B3PAsSb (Cm) was studied in DFT-PBEsol, where its bulk modulus equals 135 GPa.